Simulation summary

A (0001) film of AcAt3 (about 12 Å thick) was studied in PBEsol, where its ionization energy equals 5.48 eV.

A sheet of Nb3TeI7 (P3m1) (2 layers) was studied in r2SCAN+D3(BJ) (remark: doubtful), where its ionization energy equals 4.34 eV.

Within rVV10, a sheet of PtSn2Nb2S10 (Cm) (2 layers) (remark: doubtful) is found to have an ionization energy of 6.21 eV.

The (110) face of β-TaNO (10.5 Å thick layer) was studied in PBEsol, where its ionization energy equals 5.38 eV.

Within r2SCAN, the (11-20) face of Rb2NaRhCl6 (No. 164) (10.4 Å thick layer) is found to have an ionization energy of 6.12 eV.

Within r2SCAN+rVV10, the (100) face of InGa4As2Sb3 (No. 119) (4.3 Å thick layer) is found to have an ionization energy of 4.78 eV.

Within PBEsol, the (11-20) face of MgCd2Zn2Se5 (No. 160) (6.2 Å thick layer) is found to have an ionization energy of 5.70 eV.

The (010) surface of InAl3P3As (Cm) (9.9 Å film) was studied in r2SCAN, where its ionization energy equals 5.76 eV.

A two-dimensional crystal of Hf3Ti2Se10 was studied in r2SCAN, where its ionization energy equals 5.69 eV.

Within r2SCAN, the (110) face of double perovskite NaBa2O6I (11.7 Å thick layer) is found to have an ionization energy of 5.89 eV.

A two-dimensional crystal of platinum disulfide (PtS2) (No. 61) (1L) was studied in sX-LDA, where its ionization energy equals 6.40 eV.

Within BLYP, the (001) face of CsAuSe3 (No. 15) (14.1 Å thick layer) is found to have an ionization energy of 4.41 eV.

The (11-20) surface of Mg2PbF6 (P-31m) (10.6 Å film) was studied in HSEsol, where its ionization energy equals 8.68 eV.

The (110) face of Li4UO5 (No. 87) (18.9 Å thick layer) was studied in HSE06, where its ionization energy equals 6.45 eV.

Within LDA, the (11-20) surface of Cs2LiIrBr6 (P-3m1) (14.9 Å film) is found to have an ionization energy of 5.28 eV.

The (001) surface of MgY2F8 (C2/m) (12.9 Å film) was studied in r2SCAN, where its ionization energy equals 8.21 eV.

The (010) face of R-niobium pentoxide (7.6 Å thick layer) was studied in r2SCAN, where its ionization energy equals 6.83 eV. In the lab, Nb2O5 (phase not stated) shows an ionisation energy of 7.79 eV.

Within vdW-DF2, the (100) face of YAgSnTe3 (No. 11) (8.5 Å thick layer) is found to have an ionization energy of 4.51 eV.

Within mBEEF, a two-dimensional crystal of cadmium iodide (CdI2) (No. 164) (1L) is found to have an ionization energy of 6.92 eV.

Within LDA, a two-dimensional crystal of ZrBrCl (No. 11) (2-layer) is found to have an ionization energy of 4.61 eV.

Within HISS, a neutral Sn-on-Zn antisite in a sheet of SnZnSeTe (36-atom supercell) (remark: doubtful) is found to have an ionization energy of 5.89 eV.

Within PBEsol, the (110) surface of AcOH (F-43m) (10.3 Å film) is found to have an ionization energy of 4.02 eV.

The (100) face of cesium copper tribromide (CsCuBr3) (No. 139) (3.7 Å thick layer) was studied in HSE06, where its ionization energy equals 6.41 eV.

A two-dimensional crystal of LuInI6 (No. 5) (1L) was studied in r2SCAN+D3(BJ), where its ionization energy equals 6.70 eV.

Within sX-LDA, a sheet of ScBr3 is found to have an ionization energy of 8.21 eV.

The (100) face of Ag2SiSe3 (No. 36) (18.0 Å thick layer) was studied in PBEsol, where its ionization energy equals 5.29 eV.

Within r2SCAN+D3(BJ), a two-dimensional crystal of ScSeCl (No. 59) (1L) is found to have an ionization energy of 6.35 eV.

Within HSE06, the (11-20) face of CoPbO6At (No. 149) (7.8 Å thick layer) is found to have an ionization energy of 6.94 eV.

Within HSE06, the (100) surface of GaAl4P4As (Imm2) (7.8 Å film) is found to have an ionization energy of 6.11 eV.

The (001) face of CdSnGe2O6 (No. 15) (5.3 Å thick layer) was studied in r2SCAN, where its ionization energy equals 6.45 eV.

Within r2SCAN+rVV10, a two-dimensional crystal of HfZrTi2Se8 (No. 12) (2-layer) is found to have an ionization energy of 5.61 eV.

A two-dimensional crystal of indium sulfide (In2S3) was studied in vdW-DF2, where its ionization energy equals 7.07 eV.